rev-vdW-DF2 on r²SCAN+rVV10 geometries gives one H2 molecule on free-standing pristine hexagonal bilayer SiO2 (remark: r2SCAN+rVV10 missed its lab check on the few such cases measured; partly strain, at r2SCAN+rVV10's lattice constant) an energy relative to the free gas (at the transition state for passing through) of 0.206 eV, a barrier to pass through the sheet from its physisorption well of 0.266 eV and a barrier from its well within the opening to the highest point of its way through of 0.292 eV.

DD-RSH-CAM gives a Mo_{In} center in cubic In2O3 (Wyckoff 24d, CN = 6 (O), d_avg = 2.19 Å) a distance from the Mo atom to its nearest neighbour, O (charge +3) of 1.82 Å, a displacement of the Mo atom from the lattice site (charge +3) of 0.08 Å, a distance from the Mo atom to its nearest neighbour, O (charge +2) of 1.86 Å, a displacement of the Mo atom from the lattice site (charge +2) of 0.04 Å, a distance from the Mo atom to its nearest neighbour, O (charge +1) of 2.00 Å and a displacement of the Mo atom from the lattice site (charge +1) of 0.02 Å.

PBEsol on r²SCAN geometries predicts that a single Na interstitial in low-density amorphous SiO2 (mean over the most stable site of each cell) (remark: not checked against measurements; the glass is a bond-switching model; charge or spin leaves the guest in some cells) has a transition level above valence band (+1/0) of 5.14 eV.

RPBE + transition-state theory with r²SCAN vibrations predicts that CaSi2 (R-3m) (Si-rich by 0.2 at.%) (remark: the same calculation in r2SCAN missed its lab check on diffusion in compounds; a lower path may exist) has a Arrhenius activation energy at 300 °C of the net-transport (not tracer) diffusivity of Ca (in the basal plane) of 1.09 eV, a log10 of the net-transport (not tracer) diffusivity of Ca in cm²/s at 100 °C (in the basal plane) of -18.1, a log10 of the net-transport (not tracer) diffusivity of Ca in cm²/s at 300 °C (in the basal plane) of -13.1 and a log10 of the net-transport (not tracer) diffusivity of Ca in cm²/s at 400 °C (in the basal plane) of -11.7.